First-principles data

Crystal, Space group, Method, Slope of ω(P) for the highest-energy phonon [cm-1/GPa], Grüneisen parameter γi of the highest-wavenumber mode, Minimum phonon Gruneisen parameter with a low-frequency cutoff of 50 cm-1, Bulk modulus B [GPa]
Sm2NiMnO6, P21/c, r2SCAN+U, 5.8, 1.65, 0.01, 185